DFT results

r²SCAN gives titanium replacing germanium (TiGe) (site 1 of 2) in GeS₂ (space group Fdd2) (substituted fraction x = 1/12) a lattice constant a of 11.70 Å, a lattice constant b of 22.62 Å, a lattice constant c of 7.214 Å and a mean distance from the doped site to its 4 nearest neighbours of 2.366 Å.